Simulation summary

Q: What does r2SCAN+rVV10 give for a shorted capacitor of polar (Pca21) Hf0.5Zr0.5O2 (111) between Pt(111) electrodes (6 cation planes thick, ordered alloy, fcc Pt strained to fit the film, abrupt single-domain model, polarization counted from cubic fluorite, with 1/2 H added for each outermost cation at its top interface, polarized away from the top interface) (remark: the same calculation in HSE06 missed its lab check)?
A: The electron SBH at the interface on the tail side of the polarization vector is 2.08 eV, the φBn at the interface where P points from the film into the electrode is 2.33 eV, the p-type SBH (polarization away from the interface) is 2.50 eV and the Φp (P pointing toward the interface) is 2.25 eV.